Simulation summary

In2Al3As3Sb2 (space group Imm2)
functional: DFT-PBEsol
formation energy from the elements: -0.21 eV/atom

AuBiTe (space group C2/c)
functional: optB88-vdW
remark: doubtful: it includes the strain energy of another functional's geometry
formation energy from the elements: -0.10 eV/atom

C18H10Br2O2S2 (space group P21/c)
functional: HSE06+D3(BJ)
formation energy from the elements: -0.09 eV/atom

barium stannate (space group R-3m)
functional: DFT-HSE06
formation energy from the elements: -2.15 eV/atom

LuYAsSb (space group R3m)
functional: DFT-PBEsol
formation energy from the elements: -1.30 eV/atom

Au2CuIn (space group I4/mmm)
functional: DFT-HSE06
remark: doubtful: it includes the strain energy of another functional's geometry
formation energy from the elements: -0.15 eV/atom

SrIn2CdCl6 (space group R3)
functional: DFT-r2SCAN
formation energy from the elements: -1.60 eV/atom

SrBi4O6Br2 (space group I4/mmm)
functional: DFT-PBEsol
remark: doubtful: it includes the strain energy of another functional's geometry
formation energy from the elements: -1.46 eV/atom

NbRu2Zn (space group Fm-3m)
functional: RPA@r²SCAN
remark: doubtful: it includes the strain energy of another functional's geometry
formation energy from the elements: -0.29 eV/atom

Pd2Si3Ge (space group Pn-3m)
functional: DFT-r2SCAN
formation energy from the elements: -0.12 eV/atom

As3Te2S2 (space group C2/m)
functional: DFT-PBEsol
formation energy from the elements: 0.05 eV/atom

VMo3Se7Te (space group P3m1)
functional: rev-vdW-DF2
formation energy from the elements: -0.63 eV/atom

Fe6Si (space group R-3m), FM
functional: rSCAN
remark: doubtful: it includes the strain energy of another functional's geometry
formation energy from the elements: -0.14 eV/atom

Ag5RhPt2 (space group P3m1)
functional: MACE-MPA-0 (machine-learned potential)
formation energy from the elements: 0.07 eV/atom

MgMn3Se2Te2 (space group P3m1)
functional: DFT-PBEsol
formation energy from the elements: -0.24 eV/atom

Cd5SnS5Se (space group P3m1)
functional: DFT-PBEsol
formation energy from the elements: -0.51 eV/atom